Calculated properties

formula & space group & system & method & result \\
\hline
copper(I) bromide & - & sheet, on the lattice of CuI & PBE & EA 3.6 eV \\
Ni₂Co₃Fe₃ & #47 & at 6 GPa & PBEsol & cell length a 3.419 Å; b lattice parameter 3.463 Å; c-axis length 7.015 Å; crystallographic density D_x 9.231 g cm⁻³; mean nearest-neighbor separation 2.431 Å; shortest Fe–neighbor distance in the first coordination shell 2.428 Å \\
AgSbO₂ & #12 & - & HSE06@PBE & calculated band gap 2.7 eV \\
Ta₂AlLaS₈ & #8 & - & PBE & shortest La–neighbor distance in the first coordination shell 2.842 Å; d_max from La to its first coordination shell 3.055 Å \\